Relaxed structures from a DFT study of these cases:
- the reaction Pb(HCOO)* + F* + HCOOH(g) → Pb(HCOO)2* + HF(g) at a top Pb atom (originally bonded to 7 F) on β-PbF2(111)
- the reaction Pb(HCOO)2* → Pb vacancy + Pb(HCOO)2(g) at a top Pb atom (originally bonded to 7 F) on β-PbF2(111)
- the reaction Pb* + 2 F* → Pb vacancy + PbF2(g) at a top Pb atom (originally bonded to 7 F) on β-PbF2(111)
- the reaction Pb* + 2 F* + 2 HCOOH(g) → Pb vacancy + Pb(HCOO)2(g) + 2 HF(g) at a top Pb atom (originally bonded to 7 F) on β-PbF2(111)
- the etch reaction PbF2(s) + 2 HCOOH(g) → Pb(HCOO)2(g) + 2 HF(g) of bulk PbF2 (Fm-3m)
- a top Pb atom (originally bonded to 7 F) carrying 1 HCOO (the surface has 1 F fewer) on β-PbF2(111)
- a top Pb atom (originally bonded to 7 F) carrying 2 HCOO (the surface has 2 F fewer) on β-PbF2(111)

They can include metastable forms and reference structures, such as a clean host or a free molecule. Learned potentials proposed many of the starting structures, and made any amorphous part.

A slab (2 C, 52 F, 2 H, 4 O and 27 Pb atoms), relaxed in r2SCAN+rVV10 with the first 18 atoms held:
87
Lattice="12.4969 0 0 6.2484 10.8226 0 0 0 27.5" pbc="T T F"
F 4.166 0.001 6.001
F 8.331 0.001 6
F 12.496 0.004 6
F 2.083 3.609 6.001
F 6.249 3.609 6
F 10.413 3.61 6.001
F 4.167 7.217 6
F 8.331 7.219 6
F 12.497 7.216 6.001
Pb 4.162 2.405 6.655
Pb 8.329 2.406 6.654
Pb 12.493 2.402 6.655
Pb 6.244 6.012 6.654
Pb 10.411 6.012 6.655
Pb 14.575 6.012 6.655
Pb 8.329 9.618 6.656
Pb 12.495 9.621 6.655
Pb 16.66 9.619 6.654
F 6.251 1.204 7.537
F 10.412 8.412 7.549
F 2.072 1.203 7.554
F 10.421 1.205 7.56
F 4.166 4.824 7.561
F 8.337 4.814 7.554
F 12.492 4.814 7.561
F 6.244 8.421 7.569
F 14.585 8.411 7.55
F 4.174 2.391 9.079
F 8.304 2.412 9.094
F 12.502 2.435 9.113
F 6.271 5.974 9.11
F 10.423 6.016 9.11
F 14.547 5.989 9.108
F 8.384 9.63 9.103
F 12.473 9.634 9.081
F 16.63 9.64 9.113
Pb 2.07 1.194 10.007
Pb 6.242 1.206 9.98
Pb 10.426 1.188 10.029
Pb 4.17 4.83 10.018
Pb 8.327 4.812 10.023
Pb 12.497 4.81 10.031
Pb 6.231 8.416 10.045
Pb 10.414 8.423 10.004
Pb 14.594 8.412 10.012
F 12.498 0.006 10.703
F 16.641 7.211 10.674
F 8.307 0.01 10.906
F 6.264 3.59 10.91
F 8.365 7.217 10.92
F 10.406 3.612 11
F 14.573 3.632 10.978
F 12.495 7.202 10.981
F 10.417 10.811 10.959
F 2.126 1.241 12.52
F 6.273 1.229 12.513
F 10.393 1.152 12.532
F 4.221 4.847 12.54
F 8.265 4.857 12.529
F 6.253 8.34 12.533
F 10.376 8.405 12.53
F 14.61 8.47 12.511
F 12.494 4.797 12.551
Pb 4.148 0.017 13.397
Pb 8.261 0.02 13.362
Pb 6.27 3.548 13.374
Pb 2.096 3.598 13.399
Pb 10.425 3.592 13.403
Pb 12.485 7.215 13.392
Pb 8.387 7.254 13.378
Pb 0.056 0.023 13.464
Pb 16.57 7.177 13.491
F 12.525 2.376 14.026
F 10.412 6.014 14.007
F 14.574 6.048 14.034
F 12.491 9.642 14.01
F 4.197 2.402 14.057
F 8.299 2.402 14.054
F 8.349 9.654 14.069
O 16.482 9.503 14.638
O 6.414 5.898 14.741
C 17.083 9.765 15.735
C 5.79 6.181 15.811
O 18.135 10.421 15.822
O 4.665 6.716 15.864
H 16.628 9.377 16.661
H 6.284 5.931 16.768

A slab (2 C, 52 F, 2 H, 4 O and 27 Pb atoms), relaxed in r2SCAN+rVV10 with the first 18 atoms held:
87
Lattice="12.4969 0 0 6.2484 10.8226 0 0 0 27.5" pbc="T T F"
F 4.166 0.001 6.001
F 8.331 0.001 6
F 12.496 0.004 6
F 2.083 3.609 6.001
F 6.249 3.609 6
F 10.413 3.61 6.001
F 4.167 7.217 6
F 8.331 7.219 6
F 12.497 7.216 6.001
Pb 4.162 2.405 6.655
Pb 8.329 2.406 6.654
Pb 12.493 2.402 6.655
Pb 6.244 6.012 6.654
Pb 10.411 6.012 6.655
Pb 14.575 6.012 6.655
Pb 8.329 9.618 6.656
Pb 12.495 9.621 6.655
Pb 16.66 9.619 6.654
F 2.081 1.213 7.534
F 6.249 1.213 7.548
F 10.411 1.214 7.541
F 6.248 8.402 7.512
F 10.413 8.397 7.549
F 4.17 4.822 7.564
F 12.49 4.825 7.571
F 14.585 8.405 7.62
F 8.336 4.815 7.655
F 8.337 9.69 9.046
F 4.128 2.383 9.064
F 8.323 2.394 9.108
F 12.533 2.389 9.055
F 6.273 5.978 9.124
F 10.385 5.981 9.142
F 14.569 6.034 9.092
F 12.496 9.63 9.071
F 16.66 9.641 9.072
Pb 6.244 8.423 9.942
Pb 2.069 1.207 9.953
Pb 6.25 1.184 9.97
Pb 10.412 1.188 9.969
Pb 4.155 4.846 9.998
Pb 12.508 4.845 10.008
Pb 10.431 8.42 10.005
Pb 14.596 8.38 10.118
Pb 8.329 4.842 10.201
F 4.282 7.202 10.673
F 8.347 0.173 10.846
F 12.361 7.169 10.757
F 8.325 7.365 10.82
F 6.058 3.481 10.911
F 10.633 3.464 10.937
F 0.045 0.037 10.967
F 4.083 0.042 11.02
F 2.049 3.519 11.029
F 14.55 6.709 12.108
F 13.1 9.312 12.216
F 9.76 5.595 12.275
F 6.777 5.674 12.289
F 8.316 3.024 12.38
F 4.161 4.631 12.542
F 6.334 8.435 12.458
F 16.008 9.267 12.473
F 2.12 1.196 12.603
F 6.153 1.242 12.576
F 10.421 1.231 12.581
F 12.474 4.765 12.608
F 10.35 8.449 12.551
Pb 8.27 0.067 13.164
Pb 6.154 3.572 13.234
Pb 10.478 3.565 13.223
Pb 4.293 7.188 13.227
Pb 8.278 7.267 13.236
Pb 12.634 7.26 13.187
Pb 4.067 0 13.347
Pb 2.076 3.513 13.358
Pb 18.708 10.779 13.352
F 12.573 2.327 13.948
F 4.065 2.325 14.036
F 8.275 9.701 14.004
O 14.728 7.102 14.922
O 13.691 9.071 15.011
O 17.527 8.9 15.089
O 6.288 7.053 15.171
C 14.467 8.202 15.482
C 5.882 8.144 15.637
H 14.95 8.409 16.453
H 6.303 8.481 16.605

A slab (2 C, 52 F, 2 H, 4 O and 27 Pb atoms), relaxed in r2SCAN+rVV10 with the first 18 atoms held:
87
Lattice="12.4969 0 0 6.2484 10.8226 0 0 0 27.5" pbc="T T F"
F 4.166 0.001 6.001
F 8.331 0.001 6
F 12.496 0.004 6
F 2.083 3.609 6.001
F 6.249 3.609 6
F 10.413 3.61 6.001
F 4.167 7.217 6
F 8.331 7.219 6
F 12.497 7.216 6.001
Pb 4.162 2.405 6.655
Pb 8.329 2.406 6.654
Pb 12.493 2.402 6.655
Pb 6.244 6.012 6.654
Pb 10.411 6.012 6.655
Pb 14.575 6.012 6.655
Pb 8.329 9.618 6.656
Pb 12.495 9.621 6.655
Pb 16.66 9.619 6.654
F 6.255 1.204 7.543
F 10.405 8.412 7.55
F 2.075 1.203 7.551
F 10.412 1.206 7.56
F 4.169 4.822 7.559
F 8.336 4.816 7.554
F 12.489 4.811 7.559
F 6.249 8.414 7.556
F 14.589 8.419 7.561
F 4.144 2.389 9.081
F 8.324 2.425 9.103
F 12.523 2.424 9.106
F 6.266 5.987 9.112
F 10.429 6.018 9.111
F 14.546 5.968 9.104
F 8.363 9.646 9.1
F 12.455 9.619 9.086
F 16.68 9.639 9.113
Pb 2.083 1.205 10
Pb 6.256 1.195 9.991
Pb 10.395 1.19 10.03
Pb 4.165 4.828 10.015
Pb 8.323 4.814 10.028
Pb 12.494 4.81 10.025
Pb 6.23 8.406 10.034
Pb 10.409 8.424 10.004
Pb 14.595 8.428 10.023
F 8.33 0.012 10.688
F 4.166 7.207 10.675
F 6.267 3.6 10.908
F 8.351 7.218 10.924
F 6.267 10.819 10.93
F 10.39 3.614 10.997
F 14.576 3.614 10.987
F 12.481 7.206 10.975
F 10.394 10.815 10.961
F 2.027 1.191 12.535
F 10.447 1.165 12.531
F 6.189 1.265 12.503
F 4.219 4.849 12.535
F 12.482 4.803 12.546
F 8.243 4.859 12.531
F 6.239 8.421 12.517
F 10.372 8.408 12.531
F 14.593 8.425 12.525
Pb 0.06 0.015 13.373
Pb 4.153 0.017 13.398
Pb 6.248 3.537 13.371
Pb 10.418 3.59 13.402
Pb 14.566 3.614 13.406
Pb 8.394 7.244 13.379
Pb 12.496 7.23 13.389
Pb 8.264 0.026 13.469
Pb 16.595 7.161 13.482
F 4.151 2.404 14.044
F 8.282 2.395 14.038
F 12.502 2.402 14.046
F 10.395 6.024 14.005
F 14.574 6.036 14.021
F 12.471 9.662 14.008
F 8.331 9.636 14.073
O 16.677 9.502 14.635
O 6.371 5.947 14.731
C 16.097 9.745 15.748
C 5.729 6.165 15.807
O 4.569 6.614 15.867
O 15.063 10.425 15.864
H 16.549 9.311 16.656
H 6.243 5.934 16.758

A molecule (2 C, 2 H, 4 O and 1 Pb atoms), relaxed in r2SCAN+rVV10:
9
pbc="F F F"
Pb 0.833 -1.273 0.487
O 1.308 0.514 -0.902
C 0.686 0.001 -1.882
O 0.101 -1.104 -1.81
H 0.67 0.561 -2.828
O 0.295 0.498 2.043
C -0.912 0.344 1.75
O -1.31 -0.511 0.901
H -1.671 0.969 2.242
